DFT results

non-crystalline HfSiO$_4$, one Ar atom, at one cell's limiting aperture, a ring window of 4 Hf, 2 Si and 6 O atoms, centered 2.01 Å from the closest atom of the undeformed glass, nearest contact Ar–O 2.61 Å by rev-vdW-DF2 on r2SCAN+rVV10 geometries (remark: not checked against measurements; a learned potential made the glass; the top is approximate, as no saddle converged) -> barrier to permeation (highest point of the easiest path through the glass, relative to the free gas) 1.51 eV, barrier to diffusion (highest point of the easiest path through the glass, relative to the lowest site) 1.80 eV
hexagonal gallium(III) nitride, Zr$_\text{Ga}$ center, charge state +1, free-carrier scattering neglected, defect concentration 1 × 10²⁰ cm⁻³, directionally averaged by HSE06 (partly with r2SCAN force constants) + T-matrix and Boltzmann transport (remark: the same calculation in r2SCAN missed its lab check on dopants that give free carriers; from a small supercell, whose images affect the defect strongly) -> lattice thermal conductivity at 300 K (with only the defect's mass change) 210 W/(m K)
gaseous IrI(CO)3, name: tricarbonyliodoiridium by ωB97M-V//ωB97X-D3(BJ) -> I 5p share of the orbital emptied by vertical ionization 76 %, Ir 5d share of the orbital emptied by vertical ionization 14 %, C 2p share of the orbital emptied by vertical ionization 5 %, O 2p share of the orbital emptied by vertical ionization 4 %, root-mean-square radius of the orbital emptied by vertical ionization 2.1 Å
gas-phase dissociative electron attachment e⁻ + IrCp(PF3) → IrCp⁻ + PF3 by PBE0-D3(BJ)//ωB97X-D3(BJ) (remark: not checked against measurements; a ground state's spin is unsure) -> thermochemical threshold energy at 0 K 1.84 eV
AlCl3 on a Si(100)-(2×1) slab whose dimer atoms each carry one H, coverage 0.85 per nm², intact by r2SCAN+rVV10 -> net Bader charge on the adsorbate -0.02 e, vacuum level shift on adsorption 0.66 eV
N on O's site in amorphous In-Ga-Zn oxide (In:Ga:Zn = 3:2:1), at an O site originally bonded to Ga at 1.88 Å, Zn at 2.15 Å, In at 2.17 Å, Ga at 2.25 Å by r²SCAN (remark: a learned potential made the glass; not checked against measurements, and a related check on crystals missed; one site in one model) -> reaction energy of filling the O vacancy (negative if favourable) (from ½N2, charge 0 when empty and -1 when filled, Fermi level at the conduction band minimum) 0.35 eV, reaction energy of filling the O vacancy (negative if favourable) (from ½N2, charge +2 when empty and -1 when filled, Fermi level at the conduction band minimum) 0.18 eV
Pd$_2$CaAs$_2$ (I4/mmm, no. 139), relaxed using the r2SCAN functional by r²SCAN -> product ρλ of resistivity and mean free path (constant mean free path, along a) 17.6 ×10⁻¹⁶ Ω m², product ρλ of resistivity and mean free path (constant mean free path, along c) 10.4 ×10⁻¹⁶ Ω m², product ρλ of resistivity and mean free path (constant mean free path, from the conductivity's mean over directions) 14.3 ×10⁻¹⁶ Ω m²
amorphous InGaZnO$_4$ (a-InGaZnO$_4$), Ga atom (bonded to 4 O; 2.59 Å from the defect) at interstitial H (charge +1; as a hydroxyl; nearest metals Ga at 2.3 Å, In at 2.6 Å, Ga at 2.6 Å, Zn at 2.7 Å and Ga at 2.9 Å) by LAK on r2SCAN geometries (remark: such values missed their lab check; a learned potential made the glass) -> quadrupole coupling C_Q of ⁷¹Ga 20.3 MHz
an extra Mo atom in amorphous Zr2Al2O7, charge +6, Fermi level at mid-gap, mean over cells' lowest sites by r2SCAN+rVV10 on r2SCAN geometries (remark: not checked against measurements; a learned potential made the glass) -> solution energy (against bulk Mo) 3.85 eV, solution energy (against a free Mo atom) -2.14 eV
Ta(HBr)NBr$_3$ on N-terminated ε-TaN(10$\bar{1}$1) by rev-vdW-DF2 (remark: some starts fell apart, so it may be short-lived) -> Ta-N bond length within the adsorbate 1.86 Å
Ta (tantalum metal) (Im$\bar{3}$m, no. 229), F hopping between interstitial positions, in 1 bar HF + 1 bar H$_2$, dilute limit assumed, compound phases excluded by PBEsol + harmonic transition-state theory on rescaled r2SCAN geometries and vibrations (remark: not checked against measurements) -> log10 of the permeability in atoms/(m s) (100 °C) -8.2, log10 of the permeability in atoms/(m s) (400 °C) 3.3, log10 of the permeability in atoms/(m s) (800 °C) 8.8
thermal ALD of RhSi on Si-terminated MnP-type RhSi(011) (axes b < a < c) from Rh(acac)3, then SiCl4, then H2, doses: 10 Pa for 2 s then 100 Pa for 10 s then 100 Pa for 10 s, with 5 s purges, acac: acetylacetonate by a mean-field microkinetic model on RPBE//rev-vdW-DF2 (worse than guessing on published processes) (remark: this model missed its lab check; growth from the precursor alone may be false; the model has no sink for the precursor's carbon, so any that stays limits growth; no growth of RhSi; that may be false, as this functional puts deposition too far uphill) -> net Rh growth per cycle (100 °C) 0.00 atoms/nm², net Si growth per cycle (100 °C) 0.00 atoms/nm², net Rh growth per cycle (200 °C) 0.00 atoms/nm², net Si growth per cycle (200 °C) 0.00 atoms/nm², net Rh growth per cycle (300 °C) 0.00 atoms/nm², net Si growth per cycle (300 °C) 0.00 atoms/nm²
CH3OH adsorbed on Si-terminated PtSi(011) (axes b < a < c) by optB88-vdW//rev-vdW-DF2 (remark: the same calculation in rev-vdW-DF2 missed its lab check) -> adsorption energy (negative if bound) -0.81 eV, formation energy (against CH4(g), H2O(g) and H2(g)) 0.34 eV
interstitial hydrogen near the interfaces of Si$_3$N$_4$ with the two polar faces of GaN, 0.0 Å into the amorphous Si3N4 from interface 2, the N face, (000-1), of GaN against Si3N4, bonded to 1 N at charge +1, bonded to 1 N at charge -1 by r²SCAN (remark: one site in one model; shallow levels aren't counted; the defect moves or rebonds away from this site; the H stays a proton, with its electrons on the stack's own atoms) -> stable charge with the Fermi level at the VBM of GaN 1 e, stable charge with the Fermi level at the CBM of GaN -1 e
cubic diamond (carbon), Cl$_\text{i}$ center, defect charge +1, conc. 1E20 cm-3, temp. 300 K, relaxation-time approx., w/o free-carrier scattering by r2SCAN + T-matrix and Boltzmann transport (remark: this method missed its lab check on dopants that give free carriers) -> phonon frequency (below which 50% of the heat is carried) 6.6 THz, phonon mean free path (below which 50% of the heat is carried) 530 nm
a-Al$_2$O$_3$ with OH coverage of 7.2 nm⁻², surface Al atom (bonded to 5 O, and to N of the adsorbate; 1.8 Å below the adsorbate-free surface's top heavy atom) beside intact adsorbed SiH2(NMe2)2, adsorbed at an areal density of 0.90/nm² by PBEsol ΔSCF on r2SCAN+rVV10 geometries (remark: its lab check passed, but had no case like this; one small patch, and a learned potential made the glass; the surface is metastable, as it has a lower form) -> core-level Al 2p3/2 binding-energy shift (relative to the substrate's own line) 0.53 eV
P42/nmc-phase Hf$_{0.5}$Zr$_{0.5}$O$_2$ with 6.25% Sc cation substitution, charge-compensated by vacancies on 1.56% of O sites, plus uncompensated vacancies on another 3.12% of O sites, unstressed, disorder represented by a single Hf$_{15}$Zr$_{15}$Sc$_2$O$_{61}$ quasirandom cell by HSE06 on r2SCAN+rVV10 geometries (remark: not checked against measurements) -> calculated band gap (counting any defect levels) 1.78 eV
Zn-site-doped ZnO (P63mc, [Nb]/([Nb]+[Zn]) = 2.78%, N_Nb = 1.2×10²¹ cm⁻³), periodic array of neutral dopants, at the undoped r2SCAN lattice, site symmetry m, no spin-orbit coupling by HSE06 on r2SCAN geometries (remark: not checked against measurements; another form is close in energy, and other methods may prefer it) -> Fermi level above the conduction band edge 1.186 eV
CsCl-type RhAl(110) / C11b WSi2(110) junction, bottom layer named first, 11:8 surface-cell coincidence, residual strain ≤ 2.1%, close-packed rows at 13° to those of the preceding crystal by r2SCAN + Landauer transport (remark: this method missed its lab check on sharp joins of pure metals; an idealized interface; sensitive to the cell, as the crystal has few channels) -> specific resistance 15.3 fΩ m², mean electron reflection probability (incident from the lower RhAl) 88.3 %, mean electron reflection probability (incident from the upper WSi2) 61.9 %, Landauer conductance per area 0.04895 ×10¹⁵ S/m²
PbTi$_2$C MAX phase, Fuchs–Sondheimer p = 0, no grain-boundary scattering, averaged over orientations by RPBE + a Boltzmann size-effect model (remark: not checked against measurements; its bulk resistivity comes from a calculation that missed its lab check) -> thin-film resistivity at 295 K (5 nm thick) 55.1 μΩ cm, thin-film resistivity at 295 K (10 nm thick) 44.0 μΩ cm, thin-film resistivity at 295 K (20 nm thick) 38.3 μΩ cm, thin-film resistivity at 295 K (50 nm thick) 35.1 μΩ cm
B3-type Al$_{0.75}$Sc$_{0.25}$N with cation-site occupancies of 4.17% Ca and 4.17% Zr, unstressed, disorder represented by a single Al$_{32}$Sc$_{12}$Zr$_2$Ca$_2$N$_{48}$ quasirandom cell by DFT-LDA (remark: not checked against measurements) -> energy relative to the wurtzite phase 122.6 meV per formula unit
gas-phase reaction RuCp(dmpd) + NH3 → Ru(dmpd)(NH2) + CpH, dmpd: 2,4-dimethylpentadienyl by transition-state theory on PBE0-D3(BJ) (remark: not checked against measurements; the saddle lies below the separated products; the barrier from the reactants' complex may be much higher) -> log10 of the rate per molecule in s⁻¹ under 100 Pa of the co-reactant (200 °C) -17.7, log10 of the rate per molecule in s⁻¹ under 100 Pa of the co-reactant (300 °C) -14.3, log10 of the rate per molecule in s⁻¹ under 100 Pa of the co-reactant (400 °C) -11.9
isolated system of one neutral rhodium atom and one neutral barium atom, lowest-energy electronic solution found, vs. two non-interacting atoms by scalar-relativistic MP2 (remark: not checked against measurements) -> interaction energy (0.6 Å apart) 1925.3 eV, interaction energy (0.8 Å apart) 683.4 eV, interaction energy (0.9 Å apart) 431.2 eV, interaction energy (1 Å apart) 267.9 eV, interaction energy (1.1 Å apart) 165.5 eV, interaction energy (1.2 Å apart) 101.6 eV
S replacing Ni at the (111) twin boundary in NiSi with the MnP structure, solute coverage of one atom per 1.14 nm² by r²SCAN (remark: not checked against measurements; the cut leaves faces that lie above the crystal's plain ones) -> Rice-Wang change in the work of separation per solute atom (negative if embrittling) (solute at its most stable site on either fracture surface) -3.13 eV, change in the work of separation per area (solute at its most stable site on either fracture surface) -0.44 J/m², free-surface segregation energy from a substitutional site in bulk NiSi (negative if bound) (solute at its most stable site on either fracture surface) -4.82 eV